Simulation summary

DFT-PBEsol run on Ru2Al3 [I4/mmm, no. 139], +1% strain applied along the [100] axis finished: V/N = 13.5 Å^3/atom